With TASK, we obtain for As on Ga's site near the interface of Al2O3 on As-terminated In0.5Ga0.5As(001) (8.4 Å into the In0.5Ga0.5As from interface 2, the lower As-terminated (001) face of In0.5Ga0.5As against Al2O3, at a site bonded to 4 As) (remark: one site in one model; shallow levels aren't counted) a stable charge with the Fermi level at the VBM of In0.5Ga0.5As of 2 e and a stable charge with the Fermi level at the CBM of In0.5Ga0.5As of 0.00 e.